Simulation summary

the conversion of CH3C(O)OOH and GeF2(SiH3)2 to CH3COOH and GeF2(SiH3)(OSiH3) in an aqueous medium (1 mol dm⁻³ in pure water, undissociated forms, no explicit solvent) was studied in ωB97M-V/SMD//B3LYP-D4 (remark: checked against only a few measurements), where its free energy of reaction ΔG_r (T = 25 °C) equals -452.8 kJ/mol and its electronic reaction energy equals -459.4 kJ/mol.

the aqueous cleavage of the Si-Si bond of Si(BH3⁻)(SiH3)(OH)-SiH3 (a cluster model of silicon with boron) by HF2⁻ (3 more waters included explicitly, 1 mol dm⁻³ etchant, proceeds directly with no adduct) was studied in ωB97M-V/C-PCM//B3LYP-D4 (remark: this method missed its lab check; continuum solvation is poor at so high a charge), where its Gibbs free energy of the reactant complex relative to the separated reactants at 25 °C equals 24.9 kJ/mol, its G(TS1) − G(separated reactants) for Si-F formation and Si-Si cleavage at 25 °C equals 87.8 kJ/mol, its relative free energy of the post-cleavage intermediate carrying a new group on its center (25 °C, sum of isolated reactants set to zero) equals 54.3 kJ/mol, its ΔG‡ of TS2 (3 H transfers) measured from the separated reactants at 25 °C equals 60.1 kJ/mol and its G(product complex) − G(separated reactants) at 25 °C equals -71.4 kJ/mol.

Within RPBE//rev-vdW-DF2, CF3C(O)CC(CF3)O/Ir(111) (remark: the same calculation in rev-vdW-DF2 missed its lab check) is found to have an energy of formation from H2O(g), CH4(g), HF(g) and H2(g) of 12.11 eV.

HfSi (space group Pnma) (0.2 at.% excess Hf) was studied in RPBE + dilute-defect thermodynamics (remark: the same calculation in r2SCAN missed its lab check on diffusion in compounds; a lower path may exist), where its apparent b-axis diffusion activation energy at 300 °C, Si antisite–vacancy complex mechanism, formation plus migration equals 13.22 eV and its effective activation energy for diffusion via Hf interstitials along the b axis at 300 °C (formation + migration) equals 7.28 eV.

Within r2SCAN on r2SCAN+rVV10 geometries, the reaction Si-O + H2 → Si-H + H-O of one molecule with one Si-O bond in amorphous silicon oxycarbide with 9% C and no H (modelled as Si42C10O64) (mean over 3 typical bonds) (remark: barely checked against measurements; the glass is a bond-switching model; probably about 0.2 eV too low, to judge by coupled cluster on molecules; at some sites the attacked bond doesn't fully break) is found to have an energy of the activated complex relative to the free gas and the bare glass of 2.58 eV and an E_a (from the molecule's lowest state next to the bond) of 2.40 eV.

Within ωB97X-D3(BJ), gaseous SbOCl⁻ (doublet, anion of: chlorooxoantimony) is found to have a Hirshfeld charge of the antimony atom of -0.01 e, a Hirshfeld charge of the oxygen atom of -0.57 e, a Hirshfeld charge of the chlorine atom of -0.42 e, a Hirshfeld spin density on Sb of 0.72, a Hirshfeld spin density on O of 0.24 and a Hirshfeld spin density on Cl of 0.04.

Within optB88-vdW//rev-vdW-DF2, CO2 adsorbed on the NiSi (010) facet terminated by nickel and silicon (b axis shortest, c axis longest) (remark: the same calculation in rev-vdW-DF2 missed its lab check) is found to have an adsorption energy E_ads (negative = bound) of -1.06 eV and an energy of formation from H2O(g), CH4(g) and H2(g) of 0.81 eV.

An inhibitor layer of HCOOH (bound by HCOOH → CHO2* + ½ H2) on clean Cu(111) surface (lateral cell area: 1.48 nm²) was studied in r2SCAN+rVV10 (remark: this method missed its lab check on layers' densities and losses), where its saturation coverage, until sites run out or further molecules gain over 0.5 eV less than the first equals 6.7 molecules per nm².

A carbon divacancy (Va_C–Va_C) in 4H-SiC (4H polytype, charge +2, on the C site with 4 Si at 1.89 Å and the C site with 4 Si at 1.88 to 1.90 Å, atom: C with 4 Si at 1.84 to 1.91 Å, 3.1 Å from the defect) was studied in r2SCAN ΔSCF (remark: such values missed their lab check), where its C 1s XPS chemical shift vs. the equivalent site in the defect-free crystal equals 1.00 eV, its C 1s XPS chemical shift vs. the mean of all carbon sites in the defect-free crystal equals 0.98 eV, its initial-state contribution to the C 1s core-level shift relative to the same site in the perfect crystal equals 1.19 eV and its final-state relaxation contribution to the C 1s BE shift from the perfect-lattice value at the same site equals -0.19 eV.

Within HSE06 on r2SCAN geometries, an O atom (bonded to 1 In, 1 Ga and 2 Zn; 3.74 Å from the defect) at interstitial H (charge -1; as a hydroxyl; nearest metals Ga at 2.5 Å, In at 2.5 Å, In at 2.6 Å, In at 2.7 Å and Zn at 2.8 Å) in amorphous phase of In-Ga-Zn-O with 1:1:4 cation stoichiometry (remark: such values missed their lab check; a learned potential made the glass; it may ionize in a larger cell; metals trap two of the electrons, and in HSE06 such forms are almost never as stable as charge +1; includes a lasting rearrangement of the glass; the sign means little, as η is near 1) is found to have an oxygen-17 quadrupolar coupling C_Q of 3.04 MHz.

a free-standing (100) slab of monoclinic (P21/c) HfO2 with 6 cation layers (ε_∥ = -1.5% (biaxial), no surface passivation) was studied in one-shot HSE06 on r2SCAN+rVV10 orbitals and geometries (remark: this method missed its lab check; the k-mesh can miss a band edge), where its average bulk-referenced IP of the two surfaces equals 8.63 eV.

phosphorus substituting for nickel at the Σ5 (310)[001] symmetric tilt grain boundary in fluorite NiSi2 (replacing Ni at the most compressed boundary site, coverage of one solute atom per 0.92 nm²) was studied in r2SCAN (remark: not checked against measurements), where its bulk-to-segregation-site energy difference for the solute, substitutional in bulk NiSi2 as reference (negative = exothermic segregation) equals -0.32 eV.

Within r2SCAN+rVV10//rev-vdW-DF2, cyclo[CH(Si)CHCHCHCH] adsorbed on Si-terminated Mo3Si(110) (remark: the same calculation in rev-vdW-DF2 missed its lab check) is found to have an energy of formation from SiH4(g), CH4(g) and H2(g) of 5.77 eV.

the aqueous equilibrium C6H6O3 ⇌ C6H5O3⁻ + H⁺ (ligand, in any protonation state: maltolate) was studied in PBE0-D3(BJ)/SMD//B3LYP-D4 with no outer waters and a literature proton hydration energy (remark: the same calculation in ωB97M-V/SMD missed its lab check; the method's mean absolute error on like measurements is 3.8 log units), where its ionisation constant pKa at 25 °C equals 15.0.

the gas-phase reaction PtCl2 → PtCl + Cl was studied in a collision-limit estimate on r2SCAN-D4//PBE0-D3(BJ) (remark: not checked against measurements; spin-orbit coupling is treated only roughly; the program warned about an electronic state), where its log10 of the upper limit to the high-pressure-limit rate constant (s⁻¹) at 200 °C equals -24.9, its log10 of the upper limit to the high-pressure-limit rate constant (s⁻¹) at 300 °C equals -17.6 and its log10 of the upper limit to the high-pressure-limit rate constant (s⁻¹) at 400 °C equals -12.5.

An In atom (with a share of the trapped electrons; neighbours O at 2.09, 2.16, 2.24 and 2.26 Å; nearest metal In at 3.11 Å; 2.04 Å from the defect) at an O vacancy (charge 0; the missing O was bonded to 3 In; nearest metals In at 1.7 Å, In at 2.0 Å, In at 2.6 Å, In at 3.8 Å and In at 3.8 Å) in amorphous In2O3 was studied in HSE06 on r2SCAN geometries (remark: such values missed their lab check, which had only other elements; a learned potential made the glass; it may ionize in a larger cell), where its ¹¹⁵In NMR quadrupolar coupling parameter C_Q equals -160 MHz and its EFG asymmetry parameter η equals 0.09.

a neutral Mn atom interacting with a neutral Pb atom in vacuum (lowest-energy state found, with respect to the isolated atoms) was studied in scalar-relativistic ωB97M-V (remark: not checked against measurements), where its E_int at R = 0.8 Å equals 472.3 eV and its E_int at R = 0.9 Å equals 296.0 eV.

A P-for-N substitution in w-AlN (charge +1, spin 1/2, about C3v symmetry, nucleus: Al with 4 N at 1.86 to 1.92 Å, 4.79 Å from the atom with the most spin, mean of 3 alike) was studied in PBEsol on HSE06 geometries, where its Voronoi spin population of the atom equals 0.006 electrons.

An In atom (bonded to 6 O; 3.22 Å from the defect) at an O vacancy holding one H (charge -1; as H on metal; the missing O was bonded to 1 In, 1 Ga and 1 Zn; nearest metals Zn at 1.5 Å, Ga at 2.0 Å, In at 2.8 Å, In at 3.2 Å and Ga at 3.3 Å) in amorphous InGaZnO4 (cooled at 270 K/ps) was studied in HSE06 on r2SCAN geometries (remark: such values missed their lab check, which had only other elements; a learned potential made the glass; it may ionize in a larger cell; metals trap two of the electrons, and in HSE06 such forms are almost never as stable as charge +1), where its ¹¹⁵In NMR quadrupolar coupling parameter C_Q equals 178 MHz.

gaseous SiF3(OSiH3) (name: trifluoro(siloxy)silane) was studied in binary-encounter-Bethe (BEB) theory on Hartree-Fock orbitals with an ωB97M-V threshold (remark: not checked against measurements), where its Maxwellian electron-impact ionization rate coefficient at T_e = 2 eV equals 6.7e-17 m³/s, its Maxwellian electron-impact ionization rate coefficient at T_e = 3 eV equals 7.8e-16 m³/s, its Maxwellian electron-impact ionization rate coefficient at T_e = 5 eV equals 6.9e-15 m³/s and its Maxwellian electron-impact ionization rate coefficient at T_e = 10 eV equals 4.7e-14 m³/s.

an isolated pair of neutral Tc and Pb atoms (lowest electronic state found, relative to the separate atoms) was studied in scalar-relativistic ωB97M-V (remark: not checked against measurements), where its E_int at R = 0.4 Å equals 7980.2 eV, its E_int at R = 0.45 Å equals 5573.3 eV, its E_int at R = 0.5 Å equals 4002.8 eV, its E_int at R = 0.6 Å equals 2217.2 eV, its E_int at R = 0.7 Å equals 1289.1 eV and its E_int at R = 0.8 Å equals 763.3 eV.

the transfer of one chlorine atom from adsorbed Mo(NH2)Cl4 to the Mo/N-terminated β-Mo2N(001) surface to leave adsorbed Mo(NH2)Cl3 was studied in rev-vdW-DF2, where its TS Mo···Cl distance (bond cleavage) equals 2.97 Å, its ν‡ (magnitude of the imaginary frequency, fixed slab) equals 80 cm⁻¹, its total net Bader charge of the adsorbed species in the TS geometry equals -1.36 e and its zero-point energy contribution to the forward activation barrier equals -0.01 eV.

Within r2SCAN, t-phase (P42/nmc) ZrO2 with Al and Y dopants on 6.25% and 6.25% of the cation sites and compensating vacancies on 3.12% of the O sublattice (cell and ions relaxed to zero stress, single Zr28Al2Y2O62 SQS cell) (remark: the same calculation in r2SCAN+rVV10 missed its lab check; the tetragonal cell is distorted, and is tetragonal only on average) is found to have a direction-averaged clamped-strain static permittivity of 33.8, a lowest eigenvalue of the clamped static dielectric tensor of 26.2, a second-largest principal static permittivity at constant strain of 35.0 and a highest principal static k value at fixed strain of 40.3.

a Ru(0001) B step with a triangular microfacet, Ag at every third edge position and a single Ru adatom at it was studied in transition-state theory on RPBE with PBEsol's prefactor (remark: the same calculation in r2SCAN+rVV10 missed its lab check on barriers; the adatom is metastable, as it's lower once it enters or rearranges the surface; functionals disagree on its spin; the added element's arrangement is assumed; the prefactor is assumed, and may be tenfold off), where its exchange-mediated step-descent rate per path, 25 °C equals 190 s⁻¹, its exchange-mediated step-descent rate per path, 100 °C equals 22000 s⁻¹, its exchange-mediated step-descent rate per path, 250 °C equals 4.9e+06 s⁻¹ and its exchange-mediated step-descent rate per path, 400 °C equals 9.7e+07 s⁻¹.

Within B2GP-PLYP-D3(BJ)//ωB97X-D3(BJ), the gas-phase electron-impact dissociative ionization e + BF(OH2) → B(OH2)⁺ + F + 2e (remark: not checked against measurements; the neutral has a lower form) is found to have a minimum energy thermochemically required for the reaction at 0 K of 13.85 eV.

a short-circuited Mo(110)/Hf0.5Zr0.5O2(001)/Mo(110) capacitor with a polar Pca2_1 film (8 cation planes thick, ordered alloy, bcc Mo strained to fit the film, abrupt single-domain model, polarization counted from cubic fluorite, with Al in place of all the outermost cations and 1/2 O removed for each outermost cation at its top interface, polarized away from the top interface, at the interface that the polarization points toward) was studied in r2SCAN+rVV10 (remark: not checked against measurements; the film reconstructed here), where its out-of-plane separation Δz between the film's outermost cations and the electrode's terminating plane equals 2.59 Å, its buckling of the interfacial electrode plane equals 0.39 Å, its net charge of the nearer electrode half by Bader partitioning, normalised to interface area equals 0.71 e/nm², its average net Bader charge of the outermost O in the film equals -1.26 e and its maximum O–cation rumpling at the film's termination (positive for O outward) equals 1.26 Å.

Within PBEsol on r2SCAN geometries, W diffusion via vacancies in hexagonal Ti2AlN (space group P6_3/mmc) (Al-site substitutional–vacancy pair, vacancy also on the Al site) (remark: not checked against measurements) is found to have a binding energy of the solute–vacancy pair (positive values mean binding) of 0.01 eV.

Ag at the (114)[1-10] Σ9 STGB of bcc Mo (substitutional at Mo site, 2.37 solute atoms/nm²) was studied in PBEsol + Landauer transport (remark: the same calculation in r2SCAN missed its lab check on pure metals' clean boundaries; may not be converged), where its ΔRA relative to the clean boundary equals 0.046 fΩ m², its specific resistance equals 0.885 fΩ m², its average reflection probability R equals 52.9 % and its G/A (Landauer) equals 0.5971 ×10¹⁵ S/m².

a short-circuited capacitor of tetragonal P4mm PbTiO3(001) with Rh-terminated RhAl(001) electrodes (16 cation planes thick, ending in TiO2 below and PbO above, CsCl-type RhAl strained to fit the film, abrupt single-domain model, polarized away from the top interface) was studied in LDA on r2SCAN+rVV10 geometries (remark: the same calculation in HSE06 missed its lab check; the electrode is strained by up to 7.8%; carriers spilled into the film in r2SCAN+rVV10, so barriers and fields reflect a pinned band edge, not the interface), where its Φ_n (P pointing away from the interface) equals 0.66 eV, its Schottky barrier for electrons Φ_Bn (P toward the contact) equals -0.35 eV, its hole barrier Φ_h at the interface with negative bound polarization charge equals 0.93 eV and its Φ_p (P pointing toward the interface) equals 1.94 eV.

the TaO(OH)2-OTaO(OH)2 + 2 HF reaction (aqueous, Ta-O cleavage, Ta2O5 cluster model) (reactants plus 3 explicit H2O, preformed etchant complex conc. 1 M, incoming group attaches to the metal first) was studied in ωB97M-V/SMD//B3LYP-D4 (remark: this method missed its lab check; includes the metal's uptake of water; the metal may hold too few waters; forms with a further bridge, which can be much lower, were left out), where its electronic energy of the third intermediate relative to the separated reactants (with the bond whole and a new group other than water on the metal) equals -251.6 kJ/mol, its electronic energy of the fourth transition state relative to the separated reactants (2 H transfers) equals -186.5 kJ/mol, its electronic energy of the fourth intermediate relative to the separated reactants (with the bond whole and a new group other than water on the metal) equals -233.6 kJ/mol, its electronic energy of the fifth transition state relative to the separated reactants (2 H transfers) equals -175.9 kJ/mol, its electronic energy of the fifth intermediate relative to the separated reactants (with the bond whole and a new group other than water on the metal) equals -196.5 kJ/mol and its electronic energy of the sixth transition state relative to the separated reactants (Ta-O breaks) equals -185.1 kJ/mol.

Within RPBE, a 5-atom Pd cluster on W(110) (lowest form found, unreacted with the surface) (remark: the same calculation in r2SCAN+rVV10 missed its lab check; this method wrongly makes the bulk metal magnetic) is found to have a formation energy per atom relative to the bulk metal of -0.92 eV.

The reaction O-[C3H9Si]* + Ti(NMe2)4 → O-Ti(NMe2)3* + [C3H9Si]NMe2 (Ti(NMe2)4 = tetrakis(dimethylamido)titanium) at a full inhibitor layer of (dimethylamino)trimethylsilane (bound by SiMe3(NMe2) + H* → SiC3H9* + C2H7N; 3.4 per nm²) on OH-terminated amorphous TiO2 (4.1 OH nm⁻²) (1.46 nm² periodic slab, gas held at 10 Pa) was studied in transition-state theory on optB88-vdW//r2SCAN+rVV10 (remark: not checked against measurements; an unconfirmed saddle; one patch of a glass that a learned potential made; the separated products may be too high; with estimated vibrations), where its base-10 logarithm of the per-site net rate in s⁻¹ at 150 °C, assuming no competing reactions equals -25.8, its base-10 logarithm of the per-site net rate in s⁻¹ at 250 °C, assuming no competing reactions equals -22.3 and its base-10 logarithm of the per-site net rate in s⁻¹ at 350 °C, assuming no competing reactions equals -19.9.